Computed values

IrV₅ (Cmmm, #65) by DFT-LDA → reflectance at 589 nm 61.06 %, refractive index at 589 nm 3.501, extinction coefficient at 589 nm 3.963, refractive index at 193 nm 1.048, extinction coefficient at 193 nm 2.551
VCoNiSi3 (R3m), +1.5% uniaxial strain along [1-100] by SevenNet-0 (machine-learned potential) → energy relative to the unstrained cell 1.204 meV/atom, uniaxial stress, positive in tension 1.986 GPa
AlSe (Pnnm) by DFT (PBEsol) → density 3.362 g/cm³, mean distance to the nearest neighbour 2.439 Å, lattice constant a 5.755 Å, lattice constant b 9.579 Å, lattice constant c 3.797 Å, mean distance from the Al site to its 4 nearest neighbours 2.479 Å
GdNbO4 (C2/c), +1% biaxial strain in the (001) plane by HSE06 hybrid DFT → net moment 1.2 μB/atom
CrCo5 (P-62m) by PET-OMat-S (machine-learned potential) → shear modulus (Hill average) 109.2 GPa, Young's modulus (Hill average) 261.1 GPa, elastic constant C11 306.6 GPa, elastic constant C12 87.48 GPa, elastic constant C13 44.84 GPa, elastic constant C33 319.5 GPa
CdGa₂S₂Se₂ (P1, #1) by r2SCAN+rVV10 → mean electron mass 0.20 m_e
C7H7Cl2CuN7 (P-1), at 3 GPa by PBEsol+SOC → net moment 0.0 μB/atom
Ni₄Pd₅ (Immm, #71) by SevenNet-0 (machine-learned potential) → bulk modulus 189 GPa